DFT results

Calculations on monoclinic W2Mo(100) surface in C2/m, no. 12 (19.1-Å-thick slab) with PBE yield a workfunction of 4.02 eV. Calculations on a (100)-cut slab of VO2 (thickness ~11 Å, S replacing the outermost O atoms) with PBE (remark: doubtful) yield a workfunction of 5.59 eV. Experimentally, Cr (Im-3m) has a work function of 4.5 eV (approximate). Calculations on cubic Cr(110) surface in Im-3m, no. 229 (4.0-Å-thick slab) with PBE (remark: doubtful) yield a workfunction of 4.64 eV. Calculations on a 2D form of trigonal ZrSeTe in P3m1, no. 156 (N = 3 layers) with r2SCAN (remark: doubtful) yield a workfunction of 5.07 eV.